Computed values

| Formula | System | Functional | Remark | Result |
|---|---|---|---|---|
| In replacing Al at the Σ5 (310) symmetric tilt boundary about [001] in the θ phase CuAl₂ | solute coverage of one atom per 0.91 nm² | PBEsol | not checked against measurements | segregation energy from a substitutional site in bulk CuAl2 (negative if bound) (most stable site) -0.32 eV |
| Co_Al at the coincidence-site-lattice interface between Al-terminated θ-CuAl₂(001) and N-terminated WC-type TaN(0001) | one solute atom per 1.08 nm², with TaN strained 0.1% and -3.7% to fit a 3:15 surface-cell match at 15° rotation | RPBE | not checked against measurements; an idealized interface, with no sites tried inside the TaN | segregation energy from a substitutional site in bulk CuAl2 (negative if bound) (most stable site) -1.21 eV |
| Co substituting for Al at the coincidence interface of Al-terminated θ-CuAl2(001) with Ti(0001) | Al-site substitution 0.8 Å from the interfacial plane, one impurity atom per 1.08 nm², supercell of 3:15 surface unit cells, 15° in-plane rotation, 0.1% and -3.6% strain applied to Ti | r²SCAN | not checked against measurements; an idealized interface, with no sites tried inside the Ti; the partner has distorted; may depend strongly on the coverage; the host has moments that may be an artifact; the interface was relaxed in a higher electronic state | segregation energy from a substitutional site in bulk CuAl2 (negative if bound) -0.61 eV |